Crystal, Symmetry, Method, Enthalpy of formation [eV per atom]
CrRhAsO6, P-31c, r2SCAN+U, -1.49
Pd8In2Bi, C2/m, DFT (r2SCAN), -0.39
C15b LaMgNi4, -, DFT (r2SCAN), -0.24
SrAg3Al3, P21/m, DFT (r2SCAN), -0.16
Li3CuF6, Pna21, DFT (r2SCAN), -2.60
Tl3U2PuTe6, C2/m, r2SCAN+rVV10, -0.91
Cs3Ce2NpTe6, C2/m, r2SCAN+rVV10, -1.60
Rb3PbCr2Br9, Cm, r2SCAN+U+rVV10, -1.38
RhCu6Zn, P-6m2, DFT (r2SCAN), -0.02
Cs2MgSn3Se8, P212121, r2SCAN+rVV10, -0.89
La8As3Te4S, R-3m, r2SCAN+rVV10, -1.97
PtZn4, Im-3m, DFT (r2SCAN), -0.30
Cs6HgBr5, C2/m, r2SCAN+rVV10, -1.65
YCo2Zn5, Immm, DFT (r2SCAN), -0.10
PdAlO2, R-3m, DFT (r2SCAN), -2.23
K2HgSnO4, C2, DFT (r2SCAN), -1.39
Rh2PdGe2, P4/mbm, DFT (r2SCAN), -0.45
MnAu4Ga, P-1, DFT (r2SCAN), -0.18
CaMgPd2In4, Amm2, DFT (r2SCAN), -0.57
SmCuSn, P63mc, DFT (r2SCAN), -0.68
Mg2CoZn3, R-3m, DFT (r2SCAN), -0.13
C20H12Cl4N2O2, P-1, r2SCAN+rVV10, -0.09
rubidium silicide (RbSi), I41/acd, DFT (r2SCAN), -0.11
Ba2Au3InGe4, P-4m2, DFT (r2SCAN), -0.53
Li4TlBr5, P3m1, r2SCAN+rVV10, -1.52
Ba2Pd4SbAs3, P-4m2, DFT (r2SCAN), -0.82
Y2Rh2O7, Fd-3m, DFT (r2SCAN), -2.32
PaSn2Se4, Pbam, r2SCAN+rVV10, -0.92
Cr4AlB6, Cmmm, DFT (r2SCAN), -0.37
Zr4Ga2S, C2/m, DFT (r2SCAN), -0.95
Li2CaPbBr6, R3, r2SCAN+rVV10, -1.68
PdCu2Au2Zn2, C2/m, DFT (r2SCAN), -0.20